crystal; symmetry; system; theory; remark; result
LiTiFePt; F-43m; -; PBEsol; -; "density of states within about 0.2 eV of the Fermi level 1.049 states/eV per atom; mean Fermi velocity 2.443 10⁵ m/s; spin polarisation near the Fermi level -59.91 %; shear modulus (Hill average) 54.08 GPa; Young's modulus (Hill average) 144.3 GPa; elastic constant C11 197.4 GPa"
YCoAl2; -; (001) film, about 14 Å thick, with Ge for the outermost Al; HISS; -; density of states within about 0.2 eV of the Fermi level 0.397 states/eV per atom
Mg5TiIr6; -; (001)-oriented film, roughly 13 Å in thickness, a {110} face of the cubic parent, outermost magnesium substituted with indium; r2SCAN; -; density of states within about 0.2 eV of the Fermi level 0.424 states/eV per atom
HfNbCSn; -; (10-10) film, about 8 Å thick; HSE06; -; density of states within about 0.2 eV of the Fermi level 0.486 states/eV per atom
(0 0 1) WIr2Al8 surface; Immm; t_film = 5.5 Å; PBEsol; -; density of states within about 0.2 eV of the Fermi level 0.634 states/eV per atom
(0001) Y2Pt6P surface; R-3m; t_film = 5.7 Å; r2SCAN; doubtful; density of states within about 0.2 eV of the Fermi level 0.309 states/eV per atom
Pt2AgCu4; R3m; (11-20) surface, 6.7 Å film; r2SCAN+D3(BJ); -; density of states within about 0.2 eV of the Fermi level 0.486 states/eV per atom
PtAg5; P-62m; -; BEEF-vdW; -; density of states within about 0.2 eV of the Fermi level 0.286 states/eV per atom
Sc4HfCu5; P4/mmm; -; PBEsol; -; "density of states within about 0.2 eV of the Fermi level 0.826 states/eV per atom; shear modulus (Hill average) 42.44 GPa; Young's modulus (Hill average) 112.0 GPa; elastic constant C11 140.2 GPa; elastic constant C12 88.67 GPa; elastic constant C13 81.02 GPa"
SrAgCu; I-4m2; (100) surface, 6.4 Å film; r2SCAN; -; density of states within about 0.2 eV of the Fermi level 0.451 states/eV per atom
YbGa; Pm-3m; (110) surface, 12.4 Å film; MS-PBEl; -; density of states within about 0.2 eV of the Fermi level 0.447 states/eV per atom
Ir2CoAl; P3m1; (11-20) surface, 8.1 Å film; LDA; -; "density of states within about 0.2 eV of the Fermi level 1.208 states/eV per atom; spin polarisation near the Fermi level -16.41 %; largest spin moment on one atom 1.171 μB"